Computed values

compound, symmetry, system, theory, remark, result
Nb5Mo, P4/mmm, "(110) surface, 4.6 Å film", r²SCAN+SOC, -, work function 4.42 eV
Sr2RhCoSi2, "P-4m2, tetragonal", "neutral point defect V_Co, 24-atom cell, from the pure elements", DFT (PBEsol), -, defect formation energy 2.12 eV
ScV3Ir12, "Im-3m, cubic", -, DFT (PBEsol), -, volume 13.9 Å³ per atom
arsenic selenide (As2Se3), -, free-standing 2D crystal, r2SCAN meta-GGA, -, calculated widest gap near the Fermi level 0.810 eV; calculated gap between filled and empty levels 0.810 eV
MgZn5STe3Se2, Pm, -, HSE06 hybrid DFT, -, energy of formation -0.79 eV per atom
(11-20) WSiC2 surface, "R3m, rhombohedral", 4.6 Å film, DFT (PBEsol), -, density of states within about 0.2 eV of the Fermi level 0.456 states/eV per atom
Ba2SrGa, "P4/mmm, tetragonal", -, r²SCAN+SOC, -, density of states within about 0.2 eV of the Fermi level 0.781 states/eV per atom; mean Fermi velocity 3.431 10⁵ m/s
(11-20) NiAs-type titanium monoselenide surface, -, 6.7 Å film, r2SCAN meta-GGA, -, surface energy 0.91 J/m²
InAl5As5Sb, "Pm, monoclinic", -, r2SCAN meta-GGA, -, lattice constant a 5.812 Å; lattice constant b 4.120 Å; lattice constant c 12.38 Å
(101) Hf5MoRu4 surface, "P4/mmm, tetragonal", 12.6 Å film, DFT (PBEsol), -, surface energy 3.01 J/m²
magnesium boron nitride (Mg3BN3), "P63/m, hexagonal", "neutral point defect B_N, 28-atom cell", DFT (PBEsol), doubtful, calculated widest gap near the Fermi level 0.354 eV
spinel cadmium indium selenide, "Fd-3m, cubic", "neutral point defect In_Cd, 28-atom cell", r2SCAN meta-GGA, -, mean outward shift of the defect site's first shell of neighbours -0.013 Å; largest shift of a host atom 0.040 Å
TaMo3Se7Te, "P3m1, trigonal", "point defect P_Te, 1 in 4", r2SCAN meta-GGA, doubtful: it includes the strain energy of another functional's geometry, substitution energy 0.44 eV
Zr6TiBi2, "P-62m, hexagonal", -, r2SCAN meta-GGA, -, lattice constant a 7.838 Å; lattice constant c 3.930 Å
(110) Hf2Ru surface, "P4/mmm, tetragonal", 9.1 Å film, HSEsol, -, density of states within about 0.2 eV of the Fermi level 0.491 states/eV per atom
Pt2Cu3Al2, "R3m, rhombohedral", -, EAM (force field), doubtful: it relaxed to a cell whose proportions differ from the given one's by over 8%, lowest optical phonon at the zone centre (negative if imaginary) 35.38 cm⁻¹